DFT results

ordered Na0.5Li1.5Te [P-4m2, no. 115]
functional: GGA-PBEsol
elastic modulus C13: 16.13 GPa
elastic modulus C33: 43.67 GPa
elastic modulus C44: 14.25 GPa
Poisson's ratio (Voigt–Reuss–Hill average): 0.260
polycrystalline P-wave velocity: 3.650 km s⁻¹
vt (polycrystal): 2.080 km s⁻¹

Ga3SeS [P2/m, no. 10]
functional: GGA-PBEsol
bulk modulus: 49 GPa

Zr2AuAl2 [P4/mbm, no. 127]
functional: PET-OMat-S (machine-learned potential)
atomic volume: 19.0 Å³/atom

BeLi2SnS4 [I-4, no. 82]
functional: r²SCAN
effective mass of electrons: 0.50 m0

Ag2ZnGeTe4 [I-4, no. 82], under +1.2% shear between [100] and [001]
functional: r²SCAN
remark: without LO-TO splitting
maximum zone-center phonon frequency (no LO-TO splitting): 214 cm-1

Sr2BeAs2 [Cmc21, no. 36]
functional: r²SCAN
crystal density: 4.159 g/cc
mean NN distance: 2.603 angstrom
unit-cell parameter a: 4.111 angstrom
unit cell dimension b: 17.41 angstrom
c: 7.457 angstrom
average first-shell bond length around the As site: 2.305 angstrom

TlGa4AlP6 [P3m1, no. 156]
functional: r²SCAN
harmonic mean of the directional hole effective masses: 0.300 m0

ordered Al0.75In0.25N [P-43m, no. 215]
functional: HSE
calculated Eg: 3.76 eV